At the HSE12 level, the (010) surface of LuH2O2Cl in P21/m (3.5 Å film) shows a computed energy gap of 6.38 eV. According to HSE06+D3(BJ), a sheet of NbSe5 in Cmcm, no. 63 (3-layer slab) has a computed energy gap of 0.00 eV. At the SG4 level, Ba2AuCuAs2(11-20) in P-6m2, no. 187 (4.4 Å thick layer) shows a computed energy gap of 0.88 eV. At the r²SCAN level, YSc4Pd5 in P4/mmm, no. 123 shows a computed energy gap of 0.00 eV. At the PBEsol level, Ti5IrGa2(100) in I4/mmm, no. 139 (11.3 Å thick layer) shows a computed energy gap of 0.00 eV. At the HSE06 level, BeHgZn3Te5(100) in Imm2, no. 44 (6.4 Å thick layer) shows a computed energy gap of 1.80 eV. According to r²SCAN+D3(BJ), TaSnS4 in P2_1/m, no. 11 has a computed energy gap of 0.00 eV. At the HSE06 level, CaCo2B2N in I4/mmm, no. 139 shows a computed energy gap of 0.00 eV. According to PBEsol, Zr6MoRh in I4/mmm, no. 139 has a computed energy gap of 0.00 eV. At the r²SCAN+rVV10 level, Ti2CoGa(110) in P4/mmm, no. 123 (9.8 Å thick layer) shows a computed energy gap of 0.00 eV. At the HSE06 level, a (110) film of Sc2NiGa (~9 Å thick, indexed on the ordered crystal's axes) shows a computed energy gap of 0.00 eV. According to MVS, Cs2ThI6(111) in Fm-3m, no. 225 (6.9 Å thick layer) has a computed energy gap of 3.98 eV. At the r²SCAN level, a (11-20) film of MgHfAs2 (film thickness ~8 Å, plane indexed on the ordered lattice, P replacing the outermost As atoms) shows a computed energy gap of 0.29 eV. According to HSE06, GdPd4In in F-43m, no. 216 has a computed energy gap of 0.00 eV. At the DSH level, BaPbHf2O6 in Fm-3m, no. 225 shows a computed energy gap of 5.20 eV. According to HSE12, MgRuNiAl in F-43m, no. 216 has a computed energy gap of 0.00 eV. At the HISS level, MgZn4S4Te in R3m shows a computed energy gap of 1.65 eV. According to HSE06, Ca2MgNi2 in Immm, no. 71 has a computed energy gap of 0.00 eV. At the r²SCAN+SOC level, rubidium copper trichloride (RbCuCl3) in I4/mmm, no. 139 shows a computed energy gap of 0.00 eV. According to WC, Hf6PtP2 in P-62m, no. 189 has a computed energy gap of 0.00 eV. At the BEEF-vdW level, Sc3Ni2Ga in P4/mmm, no. 123 shows a computed energy gap of 0.00 eV. At the HSE06 level, Ru3CuAl2(10-10) in P-3m1, no. 164 (14.5 Å thick layer) shows a computed energy gap of 0.00 eV. At the HSE06 level, RbScGeBr6 in P312, no. 149 shows a computed energy gap of 3.86 eV. At the PBEsol+DMFT level, Hf2ZrTiO2 in C2/m shows a computed energy gap of 0.00 eV.